First-principles data

potassium niobium nitride (KNbN₂) (space group Pna2₁)
functional: HSE06 hybrid DFT
ΔEf: -0.86 eV atom⁻¹

sodium aluminum germanide (NaAl₂Ge) (space group Cmcm)
functional: r2SCAN meta-GGA
spin polarization of the current (negative for minority spin): 0.0 %
minimum directional plasma frequency: 1.05 eV
highest Drude plasma frequency along any direction: 5.45 eV
ρλ: 26.5 10⁻¹⁶ Ω m²
resistivity–mean free path product along the most favorable axis: 14.7 10⁻¹⁶ Ω m²
ρλ figure of merit along the least favorable axis: 278.7 10⁻¹⁶ Ω m²

lithium calcium lanthanum selenide (LiCaLaSe₃) (space group Imm2)
functional: r2SCAN+rVV10
ε(0): 21.7

Sr₃O₂(CN₂) (space group P-3m1)
functional: HSE06 hybrid DFT
theoretical energy gap: 4.64 eV

zircon-type scandium orthoarsenate (space group I4₁/amd)
functional: r2SCAN+rVV10
theoretical energy gap: 4.71 eV

L-SbOF (space group Pnma)
functional: r2SCAN+rVV10
ΔEf: -1.95 eV atom⁻¹

sodium indium selenide (NaInSe₂) (space group R-3m)
functional: the Wannier-Mott model (on r2SCAN's masses and permittivity)
Wannier exciton Bohr radius aX: 13.5 Å
Eb (Wannier-Mott): 0.083 eV

strontium gold germanide (SrAu₂Ge₂) (space group I4/mmm)
functional: r2SCAN, from the optical spectrum
plasma frequency of the conduction electrons: 5.79 eV

BaCaNb4O8 (space group P21/m)
functional: r2SCAN meta-GGA
calculated density: 5.98 g/cm3
energy relative to the most stable decomposition products: 23 meV atom⁻¹
E_coh: 6.64 eV atom⁻¹

Sc₂TiIrPt₂ intermetallic (space group P4mm), wavelength: 633, thickness: 10
functional: GGA-PBEsol
minimum ħω_p over polarizations: 2.07 eV
intermediate principal plasma energy normalized to the largest: 1
optical reflectance for 633 nm light: 52 %
LSPR quality factor −ε′/ε″ (λ = 633 nm): 0.27
L*: 72
a* (redness/greenness): 7

Y5C3 (space group R-3m)
functional: r2SCAN+rVV10
mean atomic volume: 21.6 Å³ per atom

BiSe (bismuth monoselenide) (space group I4/mmm)
functional: HSE06 with spin-orbit coupling
SOC-included electronic gap at the HSE06 level: 0.00 eV
signed inversion gap at the HSE06 level (positive if normal, negative if inverted): -0.30 eV

Mg2Al2Se5 (space group P-3m1)
functional: DD-RSH-CAM with spin-orbit coupling
theoretical energy gap: 2.56 eV

calcium mercury nitride (Ca₂HgN) (space group Cmcm)
functional: r2SCAN meta-GGA
theoretical energy gap: 0.00 eV

2H-lead diiodide, carriers: electrons
functional: PBEsol, with HSE06's band energies
best-axis electron mobility from a full-matrix-element calculation: 56 cm² V⁻¹ s⁻¹
basal-plane electron mobility: 56 cm² V⁻¹ s⁻¹
mobility of electrons along the unique axis c of a uniaxial crystal: 24 cm² V⁻¹ s⁻¹
weighted electron mobility μ(m*_DOS/me)^(3/2): 14 cm² V⁻¹ s⁻¹
electron transport relaxation time τe: 10 fs
absolute value of the Seebeck coefficient S at n = 10¹⁸ cm⁻³ (n-type, same model): 390 uV/K

PaSbO₄ (space group Cm)
functional: r2SCAN meta-GGA
mean atomic volume: 13.8 Å³ per atom